Simulation summary

- SrIrP (space group P213), (100) surface, ending in Ir over Sr: r2SCAN Δz of surface Ir (positive away from the slab center) -0.13 Å
- ordered ferroelectric Hf0.5Zr0.5O2, diffusion of interstitial copper, q=+2, unpaired electrons: 1: RPA+ on r2SCAN's orbitals (remark: this method missed its lab check) barrier height for migration in the [1 0 0] direction 1.92 eV
- ordered Bi2Se0.5S2.5 (space group #12): r2SCAN+rVV10 first-neighbor distance r(Bi–S) 2.57 Å, first-neighbor distance r(Bi–Se) 2.99 Å
- Pd5SnSe2 (space group #139): r2SCAN+rVV10 first-neighbor distance r(Pd–Se) 2.50 Å, first-neighbor distance r(Pd–Sn) 2.81 Å
- M-type lutetium tantalate (space group #15), F_O, Wyckoff site 8f, x = 0.16, y = 0.29, z = 0.66, optimal growth conditions for forming this defect: r2SCAN with HSE06 band edges defect formation energy E^f for a mid-gap Fermi level -0.59 eV
- Sc5Si2Te (space group #140), (001) surface plane, 2 Sc termination above ScSi2: r2SCAN electron work function 3.42 eV
- orthorhombic bismuth selenide, (101) surface plane, Se termination above Se, from the bulk band edges: r2SCAN+rVV10 ionization potential (IP) 5.96 eV
- Ca2PtRhO6 (space group #12), (101) surface plane, 2 O termination above O: r2SCAN surface energy γ 1.39 J/m²